Calculated properties

formula, space group, theory, result
K3Cs3Br2ClI3, No. 8, DFT (r2SCAN), mean distance from Br to its 6 nearest neighbours 3.507 Å; mean distance from Cl to its 6 nearest neighbours 3.420 Å
Ag2Na4Br3Cl3, No. 38, DFT (r2SCAN), mean distance from Br to its 6 nearest neighbours 2.893 Å
Cs2KInBr3Cl, Pm, DFT (r2SCAN), mean distance from Br to its 6 nearest neighbours 3.473 Å; mean distance from Cl to its 6 nearest neighbours 3.400 Å
InKCs2BrCl3, No. 6, DFT (r2SCAN), mean distance from Br to its 6 nearest neighbours 3.434 Å; mean distance from Cl to its 6 nearest neighbours 3.358 Å